First-principles data

Ni3B (Pnma) by B3LYP → formation energy per atom -0.14 eV atom⁻¹; vs experimental value: formation enthalpy = -88.9 kJ/mol (orthorhombic, 298 K)